Computed values

HSE06 under pressure (with r2SCAN+rVV10's cells and pressures) predicts that Ba₄NI₄F (I222, #23) has a least direct HSE06 gap's slope with the logarithm of the volume of 3.27 eV. HSE06 under pressure (with r2SCAN+rVV10's cells and pressures) gives Ba2ScAlTe2Se3 (Cmc21) a least direct HSE06 gap's slope with the logarithm of the volume of 1.32 eV. HSE06 under pressure (with r2SCAN's cells and pressures) gives Tl6SnI10 (P-31c) a least direct HSE06 gap's slope with the logarithm of the volume of 3.28 eV. HSE06 under pressure (with r2SCAN+rVV10's cells and pressures) predicts that RbNaS (P4/nmm, #129) has a least direct HSE06 gap's slope with the logarithm of the volume of -4.56 eV. HSE06 under pressure (with r2SCAN+rVV10's cells and pressures) gives Cs₂TlNbTe₄ (I4̄2m, #121) a least direct HSE06 gap's slope with the logarithm of the volume of 0.15 eV. HSE06 under pressure (with r2SCAN+rVV10's cells and pressures) predicts that RbAuSe (Cmcm, #63) has a least direct HSE06 gap's slope with the logarithm of the volume of -0.75 eV. HSE06 under pressure (with r2SCAN's cells and pressures) predicts that InPaF₆ (R3̄, #148) has a least direct HSE06 gap's slope with the logarithm of the volume of 5.72 eV. HSE06 under pressure (with r2SCAN's cells and pressures) gives magnesium nitride chloride (Mg₂NCl) (R3̄m, #166) a least direct HSE06 gap's slope with the logarithm of the volume of -6.80 eV. HSE06 under pressure (with r2SCAN's cells and pressures) gives RbMgIBr₂ (P4/mbm, #127) a least direct HSE06 gap's slope with the logarithm of the volume of -4.36 eV.